Calculated properties

According to LAK on r2SCAN geometries, an O atom (bonded to 3 In; 3.88 Å from the defect) at an O vacancy (charge +2; the missing O was bonded to 2 In and 2 Zn; nearest metals Zn at 2.3 Å, In at 2.4 Å, In at 2.4 Å, Zn at 2.7 Å and In at 3.8 Å) in amorphous ternary oxide containing indium and zinc in a mole ratio of 5 to 1 (remark: such values missed their lab check; a learned potential made the glass) has a quadrupole coupling C_Q of ¹⁷O of 2.92 MHz.
At the r2SCAN level, an O atom (bonded to 3 In and 1 Ga; 3.10 Å from the defect) at an O vacancy holding one H (charge +1; as H on metal; the missing O was bonded to 3 In and 1 Zn; nearest metals In at 2.2 Å, In at 2.3 Å, Zn at 2.5 Å, In at 2.6 Å and Ga at 3.3 Å) in a-InGaZnO (In:Ga:Zn = 4:1:1) (remark: such values missed their lab check; a learned potential made the glass) shows a quadrupole coupling C_Q of ¹⁷O of 3.13 MHz and a field-gradient asymmetry η of 0.32.
According to HSE06 on r2SCAN geometries, an O atom (bonded to 3 Ga at 1.82 to 1.91 Å) in amorphous In-Ga-Zn oxide (In:Ga:Zn = 2:3:1) (defect-free, quenched sample 6) (remark: such values missed their lab check; a learned potential made the glass) has a quadrupole coupling C_Q of ¹⁷O of 5.32 MHz.
According to LAK on r2SCAN geometries, an O atom (bonded to 3 Ga; 2.71 Å from the defect) at an O vacancy (charge 0; the missing O was bonded to 3 Ga; nearest metals Ga at 1.7 Å, Ga at 2.2 Å, Ga at 2.2 Å, Ga at 3.4 Å and Ga at 3.5 Å) in amorphous ternary oxide containing indium and gallium in a mole ratio of 1 to 5 (remark: such values missed their lab check; a learned potential made the glass; includes a lasting rearrangement of the glass) has a quadrupole coupling C_Q of ¹⁷O of 5.16 MHz.
At the HSE06 on r2SCAN geometries level, an O atom (bonded to 2 In and 1 Zn; 3.28 Å from the defect) at an O vacancy with one H 2.1 Å away (charge -1; as H on metal; the missing O was bonded to 2 In and 2 Zn; the metals nearest to the vacant site are In at 1.4 Å, Zn at 2.2 Å, Zn at 2.6 Å, Zn at 2.7 Å and In at 2.7 Å) in a-InGaZnO (In:Ga:Zn = 5:1:6) (remark: such values missed their lab check; a learned potential made the glass; the structure isn't a minimum in HSE06; it may ionize in a larger cell; metals trap two of the electrons, and in HSE06 such forms are almost never as stable as charge +1) shows a quadrupole coupling C_Q of ¹⁷O of 5.70 MHz.
At the LAK on r2SCAN geometries level, an O atom (bonded to 2 Ga and 1 Zn; to 1 In, 2 Ga and 1 Zn without the defect; 3.51 Å from the defect) at interstitial H (charge -1; as a hydroxyl; nearest metals Ga at 2.5 Å, Zn at 2.5 Å, Ga at 2.5 Å, Ga at 2.5 Å and Ga at 2.7 Å) in amorphous In-Ga-Zn oxide (In:Ga:Zn = 1:4:1) (remark: such values missed their lab check; a learned potential made the glass; metals trap two of the electrons, and in HSE06 such forms are almost never as stable as charge +1; includes a lasting rearrangement of the glass) shows a quadrupole coupling C_Q of ¹⁷O of 4.36 MHz.
At the HSE06 on r2SCAN geometries level, an O atom (bonded to 3 Ga; 2.75 Å from the defect) at an O vacancy holding two H (charge +2; as one H on metal and a hydroxyl; the missing O was bonded to 3 Ga; nearest metals Ga at 1.8 Å, Ga at 2.0 Å, Ga at 2.2 Å, Ga at 3.1 Å and Zn at 3.6 Å) in amorphous ternary oxide containing gallium and zinc in a mole ratio of 5 to 1 (remark: such values missed their lab check; a learned potential made the glass) shows a quadrupole coupling C_Q of ¹⁷O of 5.54 MHz.
According to r2SCAN, an O atom (bonded to 2 Ga and 1 Zn at 1.84 to 2.07 Å) in amorphous Ga-Zn oxide (Ga:Zn = 2:1) (defect-free, quenched sample 8) (remark: such values missed their lab check; a learned potential made the glass; the sign means little, as η is near 1) has a quadrupole coupling C_Q of ¹⁷O of -4.91 MHz and a field-gradient asymmetry η of 0.91.